DFT results

At the DFT (r2SCAN) level, tetragonal lanthanum vanadate (space group No. 141) shows an O vacancy formation energy E_vac at the surface of 4.96 eV.